[r²SCAN+rVV10] vitreous Hf₂Si₂O₅N₂, reaction Hf-N + H2 → Hf-H + H-N of one molecule with one Hf-N bond, once the molecule has reacted with one 2.46 Å bond taken as typical, where the attacked hafnium was bonded to 5 O and 3 N and the departing nitrogen to 1 Si and 3 Hf, making angles of 94°, 94° and 127° with the bond (remark: a learned potential made the glass; other bonds change too): partial charge of the attacked hafnium from Bader analysis = 2.49 e, Bader effective charge of the departing N atom = -1.80 e, Bader charge of the molecule-derived attacking H = -0.50 e, QTAIM charge of the transferred H atom = 0.45 e